| Formula | Symmetry | System | Method | Remark | Result |
|---|---|---|---|---|---|
| FeSi-type RuSi | P2$_1$3 | Ti at an interstitial site (Ti$_\text{i}$) | r2SCAN with HSE06 band edges + a hydrogenic model with r2SCAN's band mass | an unsure finite-size correction; a lower state may be missing; spin-orbit coupling matters here, and is left out; less sure for a partly filled d or f shell; a level near a band edge may be too shallow; this method missed its lab check | (1+/0) charge transition level above the VBM 0.73 eV; (1+/0) charge transition level below the CBM 0.01 eV |
| an isolated pair of neutral Li and Se atoms | - | lowest electronic state found, relative to the separate atoms | scalar-relativistic Hartree-Fock | not checked against measurements | potential energy of interaction with the atoms 0.35 Å apart 605.2 eV; potential energy of interaction with the atoms 0.4 Å apart 446.1 eV; potential energy of interaction with the atoms 0.45 Å apart 334.9 eV; potential energy of interaction with the atoms 0.5 Å apart 252.4 eV; potential energy of interaction with the atoms 0.6 Å apart 145.1 eV; potential energy of interaction with the atoms 0.7 Å apart 86.69 eV |